DFT results

formula	space group	case	method	result
GeAs3	R-3m, rhombohedral	temperature: 300, bands: hse06, doping: 20	Boltzmann transport at a constant relaxation time (r2SCAN's bands fitted to HSE06's, with spin-orbit coupling)	S (n-type, 10²⁰ cm⁻³, 300 K, constant τ) -21 μV/K; conductivity effective mass at an electron concentration of 10²⁰ cm⁻³ and 300 K 0.37 m_0; complexity factor Nv*K* at an electron doping level of 10²⁰ cm⁻³ and T = 300 K 4.9; p-type Seebeck coefficient S (CRTA, p = 10²⁰ cm⁻³, T = 300 K) -7 μV/K; inertial (conductivity) effective mass at 300 K with 10²⁰ holes/cm³ 0.25 m_0; Nv*K* for holes (p = 10²⁰ cm⁻³, T = 300 K) 2.1
AgCuHgSnTe4	I-4	-	Boltzmann transport at a constant relaxation time (r2SCAN's bands fitted to HSE06's, with spin-orbit coupling)	S (n-type, 10²⁰ cm⁻³, 300 K, constant τ) -44 μV/K; inertial (conductivity) effective mass at 300 K with 10²⁰ holes/cm³ 0.46 m_0; p-type Seebeck coefficient S (CRTA, p = 10²⁰ cm⁻³, T = 300 K) 83 μV/K; ratio of the maximum n-type power factor along the best axis to the worst-axis power factor at the same carrier concentration and 300 K 1.2; p-type PF_best/PF_worst at 300 K and the optimal doping for the best axis 1.1; complexity factor Nv*K* at an electron doping level of 10²⁰ cm⁻³ and T = 300 K 2.1
Al2Si7As2	R3m, rhombohedral	-	Boltzmann transport at a constant relaxation time (r2SCAN's bands fitted to HSE06's, with spin-orbit coupling)	S (n-type, 10²⁰ cm⁻³, 300 K, constant τ) -114 μV/K; inertial (conductivity) effective mass at 300 K with 10²⁰ holes/cm³ 1.63 m_0; p-type Seebeck coefficient S (CRTA, p = 10²⁰ cm⁻³, T = 300 K) 132 μV/K; ratio of the maximum n-type power factor along the best axis to the worst-axis power factor at the same carrier concentration and 300 K 36.0; p-type PF_best/PF_worst at 300 K and the optimal doping for the best axis 19.6; complexity factor Nv*K* at an electron doping level of 10²⁰ cm⁻³ and T = 300 K 3.9
La2ScCu3Sb4	I-42d, tetragonal	temperature: 300, bands: hse06, doping: 20	Boltzmann transport at a constant relaxation time (r2SCAN's bands fitted to HSE06's, with spin-orbit coupling)	S (n-type, 10²⁰ cm⁻³, 300 K, constant τ) -53 μV/K; conductivity effective mass at an electron concentration of 10²⁰ cm⁻³ and 300 K 0.38 m_0; complexity factor Nv*K* at an electron doping level of 10²⁰ cm⁻³ and T = 300 K 1.0; peak thermoelectric power factor (PF) for electrons at 300 K with a constant relaxation time of 10 fs 1.8 μW/(cm K²); maximum n-type power factor along the best axis at 300 K (τ = 10 fs) 2.3 μW/(cm K²); ratio of the maximum n-type power factor along the best axis to the worst-axis power factor at the same carrier concentration and 300 K 1.4
PtSiS	P2_13, cubic	temperature: 300, doping: 20	a constant relaxation time in r2SCAN with spin-orbit coupling	S (n-type, 10²⁰ cm⁻³, 300 K, constant τ) -322 μV/K; p-type Seebeck coefficient S (CRTA, p = 10²⁰ cm⁻³, T = 300 K) 174 μV/K
Sn3Ge	Pmn21	temperature: 300, bands: hse06, doping: 20	Boltzmann transport at a constant relaxation time (r2SCAN's bands fitted to HSE06's, with spin-orbit coupling)	S (n-type, 10²⁰ cm⁻³, 300 K, constant τ) -30 μV/K; conductivity effective mass at an electron concentration of 10²⁰ cm⁻³ and 300 K 0.15 m_0; complexity factor Nv*K* at an electron doping level of 10²⁰ cm⁻³ and T = 300 K 1.8; p-type Seebeck coefficient S (CRTA, p = 10²⁰ cm⁻³, T = 300 K) 37 μV/K; inertial (conductivity) effective mass at 300 K with 10²⁰ holes/cm³ 0.32 m_0; Nv*K* for holes (p = 10²⁰ cm⁻³, T = 300 K) 0.9
cubic antiperovskite Ca3GeO	Pm-3m	temperature: 300, bands: hse06, doping: 20	Boltzmann transport at a constant relaxation time (r2SCAN's bands fitted to HSE06's, with spin-orbit coupling)	S (n-type, 10²⁰ cm⁻³, 300 K, constant τ) -54 μV/K; conductivity effective mass at an electron concentration of 10²⁰ cm⁻³ and 300 K 0.23 m_0; complexity factor Nv*K* at an electron doping level of 10²⁰ cm⁻³ and T = 300 K 2.2; peak thermoelectric power factor (PF) for electrons at 300 K with a constant relaxation time of 10 fs 4.7 μW/(cm K²); maximum n-type power factor along the best axis at 300 K (τ = 10 fs) 4.7 μW/(cm K²); ratio of the maximum n-type power factor along the best axis to the worst-axis power factor at the same carrier concentration and 300 K 1.0
ordered HfTe0.75Se1.25	P3m1, trigonal	temperature: 300, bands: hse06, doping: 20	Boltzmann transport at a constant relaxation time (r2SCAN's bands fitted to HSE06's, with spin-orbit coupling)	S (n-type, 10²⁰ cm⁻³, 300 K, constant τ) -176 μV/K; conductivity effective mass at an electron concentration of 10²⁰ cm⁻³ and 300 K 0.68 m_0; complexity factor Nv*K* at an electron doping level of 10²⁰ cm⁻³ and T = 300 K 3.9; peak thermoelectric power factor (PF) for electrons at 300 K with a constant relaxation time of 10 fs 17.9 μW/(cm K²); maximum n-type power factor along the best axis at 300 K (τ = 10 fs) 26.9 μW/(cm K²); ratio of the maximum n-type power factor along the best axis to the worst-axis power factor at the same carrier concentration and 300 K 18.2